{"compound": "Bi6O7Se2", "space_group": "C2", "method": "r2SCAN+D4", "net spin moment [μB/atom]": 0.00}
{"compound": "Cs2LiScCl6", "space_group": "Fm-3m", "method": "r2SCAN+rVV10", "net spin moment [μB/atom]": 0.00}
{"compound": "LiFe6PdN2", "space_group": "P4/mmm", "method": "r²SCAN", "net spin moment [μB/atom]": 1.67}
{"compound": "pyrochlore iron trifluoride", "method": "r2SCAN+U+rVV10", "net spin moment [μB/atom]": 0.00}
{"compound": "TiMnNi2Sb2", "space_group": "I-42d", "method": "PBE", "net spin moment [μB/atom]": 0.00}
{"compound": "copper iron diselenide", "space_group": "P-42m", "method": "PBE", "net spin moment [μB/atom]": 0.00}
{"compound": "Zr4As3", "space_group": "I-43d", "method": "r²SCAN", "net spin moment [μB/atom]": 0.00}
{"compound": "CsNa2BP2", "space_group": "I4/mmm", "method": "r2SCAN+rVV10", "net spin moment [μB/atom]": 0.00}
{"compound": "HgCd(CN)4", "space_group": "P-43m", "method": "r²SCAN", "net spin moment [μB/atom]": 0.00}
{"compound": "K3OsTa2O9", "space_group": "P-3m1", "method": "r²SCAN", "net spin moment [μB/atom]": 0.00}
{"compound": "Cu7TlSn", "space_group": "P4/nmm", "method": "r²SCAN", "net spin moment [μB/atom]": 0.00}
{"compound": "LiAg3VO4", "space_group": "C2/m", "method": "r2SCAN+rVV10", "net spin moment [μB/atom]": 0.00}
{"compound": "CsKCrI4", "space_group": "P-4n2", "method": "r²SCAN", "net spin moment [μB/atom]": 0.00}
{"compound": "KZn4P3", "space_group": "P4/mmm", "method": "r²SCAN", "net spin moment [μB/atom]": 0.00}
{"compound": "Fe3Cl8", "space_group": "P1", "method": "r²SCAN", "net spin moment [μB/atom]": 0.55}
{"compound": "Nb4Co8Al3Si", "space_group": "I4/mmm", "method": "r²SCAN", "net spin moment [μB/atom]": 0.56}
{"compound": "VCrB3", "space_group": "Cmcm", "method": "PBE", "net spin moment [μB/atom]": 0.00}
{"compound": "MgReH8", "space_group": "Cm", "method": "r²SCAN", "net spin moment [μB/atom]": 0.00}
{"compound": "NbCoPt2", "space_group": "I4/mmm", "method": "r²SCAN", "remark": "the magnetic order is undecided", "net spin moment [μB/atom]": 0.00}
{"compound": "DyCuF6", "space_group": "I4/m", "method": "r²SCAN", "remark": "4f moments left out", "net spin moment [μB/atom]": 0.00}
{"compound": "Y2Sc6O3", "space_group": "I4/mmm", "method": "r²SCAN", "net spin moment [μB/atom]": 0.00}
{"compound": "Cs2AgAsSe4", "space_group": "Fddd", "method": "r2SCAN+rVV10", "net spin moment [μB/atom]": 0.00}
{"compound": "Na3Ir4Si4", "space_group": "I-43m", "method": "PBE", "net spin moment [μB/atom]": 0.00}
{"compound": "Na3PtAu2", "space_group": "Cmcm", "method": "r²SCAN", "net spin moment [μB/atom]": 0.00}
{"compound": "CsAuBr2", "space_group": "I4/mcm", "method": "r2SCAN+rVV10", "net spin moment [μB/atom]": 0.00}
{"compound": "Ba3In2S5I2", "space_group": "I4/mmm", "method": "r²SCAN", "net spin moment [μB/atom]": 0.00}
{"compound": "GdRu4Sn4Sb2", "space_group": "I-42m", "method": "r²SCAN", "net spin moment [μB/atom]": 0.00}
{"compound": "Fe2P-type hafnium dioxide", "method": "PBE", "net spin moment [μB/atom]": 0.00}
{"compound": "LiCeSn", "space_group": "P63mc", "method": "r²SCAN", "net spin moment [μB/atom]": 0.00}
{"compound": "YPt2As", "space_group": "Pnma", "method": "r²SCAN", "net spin moment [μB/atom]": 0.00}
{"compound": "Th3IrPt2Al3", "space_group": "P-62m", "method": "r²SCAN", "net spin moment [μB/atom]": 0.00}
{"compound": "Rb2NaLuBr6", "space_group": "I4/m", "method": "r2SCAN+rVV10", "net spin moment [μB/atom]": 0.00}